Calculated properties

## α-quartz SiO2(0001) with 9.7 geminal silanols per nm², then modified (OH replaced by Cl: 6.3 per nm²), recoil ejection of SiCl2 from the surface, kick along the outward normal to the group SiCl2 as a whole, which has 2 Si-O bonds to the surface and whose Si lies 3.86 Å below the highest atom, 1.44 nm² cell at 0 K, one trajectory after a recoil of 27.9 eV, the departing fragment being the kicked atoms with any ligands that hung on them, less any that have broken away
r²SCAN molecular dynamics results
rise of the leaving fragment at t = 7.34 fs: 0.53 Å
rise of the leaving fragment at t = 14.81 fs: 1.03 Å
rise of the leaving fragment at t = 22.57 fs: 1.50 Å
rise of the leaving fragment at t = 32.3 fs: 2.02 Å
rise of the leaving fragment at t = 44.27 fs: 2.56 Å
rise of the leaving fragment at t = 54.77 fs: 3.01 Å

## bare wurtzite ZnO(10-10) after O → 2 Cl substitution at 1.5 nm⁻², recoil ejection of ZnCl from the surface, one trajectory at a recoil energy of 6.541 eV, collective outward-normal kick to ZnCl including bridging ligands, 2 Zn-O, 1 Zn-Cl and 2 Cl-Zn surface bonds, Zn 2.85 Å below the highest atom, 1.34 nm² cell, 0 K, departing species defined as the kicked atoms and any ligands hanging on them, excluding any that split off
r²SCAN molecular dynamics results
rise of the leaving fragment at t = 165.17 fs: 3.52 Å
rise of the leaving fragment at t = 207.17 fs: 4.02 Å
rise of the leaving fragment at t = 264.17 fs: 4.50 Å

## rearranged form of amorphous HfO2 with F, then modified (O replaced by 2 F: 0.8 per nm²), recoil ejection of HfF from the surface, single-trajectory MD, 16.41 eV recoil of the whole HfF group along the outward surface normal, 2 Hf-O and 5 Hf-F bonds to the surface, Hf 1.77 Å below the highest atom, 1.19 nm² cell, 0 K, departing fragment including ligands taken along by the kicked atoms and excluding any that broke off
r²SCAN molecular dynamics results
remark: may be off, as the trajectory didn't conserve energy well; a learned potential made the glass
rise of the leaving fragment at t = 14.38 fs: 0.56 Å
rise of the leaving fragment at t = 26.65 fs: 1.01 Å
rise of the leaving fragment at t = 42.41 fs: 1.51 Å
rise of the leaving fragment at t = 62.38 fs: 2.04 Å
rise of the leaving fragment at t = 84.28 fs: 2.52 Å
rise of the leaving fragment at t = 110.31 fs: 3.02 Å

## initially bare Si(100), with buckled dimers (p(2×2)), then modified (added Br: 10.2 per nm²), recoil ejection of Br from the surface, kick along the outward normal to the Br atom, which has 1 Br-Si bond to the surface and is outermost, 1.18 nm² cell at 0 K, one trajectory after a recoil of 3.014 eV, the departing fragment being the kicked atoms with any ligands that hung on them, less any that have broken away
r²SCAN molecular dynamics results
rise of the leaving fragment at t = 21.94 fs: 0.57 Å
rise of the leaving fragment at t = 41.2 fs: 1.01 Å
rise of the leaving fragment at t = 72.99 fs: 1.55 Å
rise of the leaving fragment at t = 112.74 fs: 2.02 Å
rise of the leaving fragment at t = 220.06 fs: 2.51 Å
rise of the leaving fragment at t = 295.57 fs: 3.02 Å

## Mo(110), with half a layer of O in threefold hollows (2×1), then modified (added F: 7.2 per nm²), recoil ejection of MoO from the surface, kick along the outward normal to the group MoO as a whole with ligands that it shared with its neighbours, which has 10 Mo-Mo, 1 Mo-F, 1 Mo-O and 2 O-Mo bonds to the surface and whose Mo lies 1.42 Å below the highest atom, 1.12 nm² cell at 0 K, one trajectory after a recoil of 15.35 eV, the departing fragment being the kicked atoms with any ligands that hung on them, less any that have broken away
r²SCAN molecular dynamics results
rise of the leaving fragment at t = 10.19 fs: 0.50 Å
rise of the leaving fragment at t = 22 fs: 1.00 Å
rise of the leaving fragment at t = 36.86 fs: 1.56 Å
rise of the leaving fragment at t = 50.81 fs: 2.05 Å
rise of the leaving fragment at t = 65.5 fs: 2.52 Å
rise of the leaving fragment at t = 84.01 fs: 3.01 Å

## clean Cu(111) + 1.5 H/nm², recoil ejection of Cu from the surface, kick along the outward normal to the Cu atom, which has 9 Cu-Cu and 1 Cu-H bonds to the surface and lies 0.96 Å below the highest atom, 0.66 nm² cell at 0 K, one trajectory after a recoil of 4.851 eV, the departing fragment being the kicked atoms with any ligands that hung on them, less any that have broken away
r²SCAN molecular dynamics results
rise of the leaving fragment at t = 145.99 fs: 3.51 Å
rise of the leaving fragment at t = 192.19 fs: 4.00 Å

## TiN(100) with each replaced N exchanged for 3 Cl, 1.4 per nm², starting from the bare surface, recoil ejection of TiCl from the surface, collective outward surface-normal recoil of 9.946 eV on TiCl with its co-shared ligands, 4 Ti-N and 3 Cl-Ti substrate bonds, Ti 2.53 Å below the highest atom, 0.71 nm² cell, 0 K, one trajectory, ejecta = kicked atoms and ligands that came along, less those that separated
r²SCAN molecular dynamics results
rise of the leaving fragment at t = 100.04 fs: 3.52 Å
rise of the leaving fragment at t = 118.9 fs: 4.04 Å
rise of the leaving fragment at t = 135.15 fs: 4.50 Å
rise of the leaving fragment at t = 154.79 fs: 5.01 Å
rise of the leaving fragment at t = 180.05 fs: 5.50 Å

## rearranged form of bare β-Si3N4(0001), recoil ejection of Si from the surface, kick 25° from the outward normal at a random open azimuth to the Si atom, which has 3 Si-N bonds to the surface and lies 0.66 Å below the highest atom, 1.50 nm² cell at 0 K, one trajectory after a recoil of 19.74 eV, the departing fragment being the kicked atoms with any ligands that hung on them, less any that have broken away
r²SCAN molecular dynamics results
rise of the leaving fragment at t = 44.63 fs: 3.53 Å
rise of the leaving fragment at t = 58.71 fs: 4.00 Å
rise of the leaving fragment at t = 76.83 fs: 4.52 Å
rise of the leaving fragment at t = 93.91 fs: 5.02 Å

## amorphous InGaZnO4 slab, bare before O was replaced by 2 F at 0.9 per nm², recoil ejection of GaF from the surface, kick along the outward normal to the group GaF as a whole with ligands that it shared with its neighbours, which has 3 Ga-O, 1 Ga-F and 1 F-In bonds to the surface and whose Ga lies 1.48 Å below the highest atom, 1.16 nm² cell at 0 K, one trajectory after a recoil of 17.18 eV, the departing fragment being the kicked atoms with any ligands that hung on them, less any that have broken away
r²SCAN molecular dynamics results
remark: a learned potential made the glass
rise of the leaving fragment at t = 8.75 fs: 0.53 Å
rise of the leaving fragment at t = 18.06 fs: 1.05 Å
rise of the leaving fragment at t = 27.95 fs: 1.56 Å
rise of the leaving fragment at t = 39.19 fs: 2.08 Å
rise of the leaving fragment at t = 51 fs: 2.55 Å
rise of the leaving fragment at t = 65.31 fs: 3.02 Å